Simulation summary

compound	space group	method	electronic DOS in a window of about ±0.2 eV centered on the Fermi energy [states/eV per atom]
Pt4Pd4Ga	I4/mmm	WC	1.027